- intermetallic BaRhZn3 [C2/m]: r2SCAN ε_2 at 3 eV excluding the intraband (Drude) term 6.5, ε_2 at 5 eV excluding the intraband (Drude) term 4.8
- La4SbP2O [Cmcm]: r²SCAN+rVV10 ε_2 at 3 eV excluding the intraband (Drude) term 8.8, ε_2 at 5 eV excluding the intraband (Drude) term 6.0
- intermetallic ScNi4Ag [F-43m]: r2SCAN ε_2 at 3 eV excluding the intraband (Drude) term 10, ε_2 at 5 eV excluding the intraband (Drude) term 7.9
- intermetallic Y3Rh7Pd2 [R-3m]: r2SCAN ε_2 at 0.5 eV excluding the intraband (Drude) term 98, ε_2 at 0.75 eV excluding the intraband (Drude) term 76, ε_2 at 1 eV excluding the intraband (Drude) term 60, ε_2 at 1.25 eV excluding the intraband (Drude) term 50, ε_2 at 1.5 eV excluding the intraband (Drude) term 37, ε_2 at 2 eV excluding the intraband (Drude) term 25
- Sr2Ca4Sb3F2 [I4/mmm]: r²SCAN+rVV10 ε_2 at 3 eV excluding the intraband (Drude) term 6.1, ε_2 at 5 eV excluding the intraband (Drude) term 7.8
- intermetallic MgZn2Ga3 [Cmmm]: r2SCAN ε_2 at 3 eV excluding the intraband (Drude) term 8.8, ε_2 at 5 eV excluding the intraband (Drude) term 1.6
- Tl6PoO12 [R-3]: r2SCAN ε_2 at 3 eV excluding the intraband (Drude) term 3.3, ε_2 at 5 eV excluding the intraband (Drude) term 3.5
- Y3Ni2Zn4 [C2/m]: r2SCAN ε_2 at 0.5 eV excluding the intraband (Drude) term 82, ε_2 at 0.75 eV excluding the intraband (Drude) term 57, ε_2 at 1 eV excluding the intraband (Drude) term 35, ε_2 at 1.25 eV excluding the intraband (Drude) term 22, ε_2 at 1.5 eV excluding the intraband (Drude) term 18, ε_2 at 2 eV excluding the intraband (Drude) term 13
- Sr2Au4In3Sn [P-4m2]: r2SCAN ε_2 at 3 eV excluding the intraband (Drude) term 5.9, ε_2 at 5 eV excluding the intraband (Drude) term 5.1
- intermetallic TiV5W6 [Immm]: r2SCAN ε_2 at 3 eV excluding the intraband (Drude) term 21, ε_2 at 5 eV excluding the intraband (Drude) term 23
- intermetallic AgAu3ZnGa [P21/m]: r2SCAN ε_2 at 3 eV excluding the intraband (Drude) term 6.8, ε_2 at 5 eV excluding the intraband (Drude) term 4.5
- Zr2MnAu [P4/mmm]: r2SCAN ε_2 at 3 eV excluding the intraband (Drude) term 11, ε_2 at 5 eV excluding the intraband (Drude) term 7.9
- intermetallic MnFeCoGa [Pmmm]: r2SCAN ε_2 at 3 eV excluding the intraband (Drude) term 13, ε_2 at 5 eV excluding the intraband (Drude) term 8.2
- NdBi [Fm-3m]: r²SCAN+rVV10 ε_2 at 3 eV excluding the intraband (Drude) term 13, ε_2 at 5 eV excluding the intraband (Drude) term 9.4
- Zr3C2As [P63/mmc]: r2SCAN ε_2 at 3 eV excluding the intraband (Drude) term 12, ε_2 at 5 eV excluding the intraband (Drude) term 8.5
- intermetallic ZrFeNiAl [F-43m]: r2SCAN ε_2 at 3 eV excluding the intraband (Drude) term 14, ε_2 at 5 eV excluding the intraband (Drude) term 12
- LaTiPO [P4/nmm]: r2SCAN ε_2 at 3 eV excluding the intraband (Drude) term 6.2, ε_2 at 5 eV excluding the intraband (Drude) term 8.3
- Ni4Ag2Si7 (nickel silver silicide) [C2/m]: r2SCAN ε_2 at 3 eV excluding the intraband (Drude) term 16, ε_2 at 5 eV excluding the intraband (Drude) term 9.2
- intermetallic Y4PdIn12 [Im-3m]: r2SCAN ε_2 at 0.5 eV excluding the intraband (Drude) term 107, ε_2 at 0.75 eV excluding the intraband (Drude) term 71, ε_2 at 1 eV excluding the intraband (Drude) term 59, ε_2 at 1.25 eV excluding the intraband (Drude) term 41, ε_2 at 1.5 eV excluding the intraband (Drude) term 34, ε_2 at 2 eV excluding the intraband (Drude) term 30
- intermetallic Hf4Ru2In5 [P2/m]: r2SCAN ε_2 at 3 eV excluding the intraband (Drude) term 15, ε_2 at 5 eV excluding the intraband (Drude) term 12
- intermetallic Mg5RhIn2 [I4/mmm]: r2SCAN ε_2 at 3 eV excluding the intraband (Drude) term 10, ε_2 at 5 eV excluding the intraband (Drude) term 2.7
- LaIr4Ge6 (lanthanum iridium germanide) [I-42m]: r2SCAN ε_2 at 3 eV excluding the intraband (Drude) term 20, ε_2 at 5 eV excluding the intraband (Drude) term 12
- intermetallic Ca3Pd2 [R-3]: r2SCAN ε_2 at 3 eV excluding the intraband (Drude) term 5.6, ε_2 at 5 eV excluding the intraband (Drude) term 3.6
- BaPtAuBiSb [P21/m]: r²SCAN+rVV10 ε_2 at 0.5 eV excluding the intraband (Drude) term 53, ε_2 at 0.75 eV excluding the intraband (Drude) term 38, ε_2 at 1 eV excluding the intraband (Drude) term 25, ε_2 at 1.25 eV excluding the intraband (Drude) term 22, ε_2 at 1.5 eV excluding the intraband (Drude) term 21, ε_2 at 2 eV excluding the intraband (Drude) term 11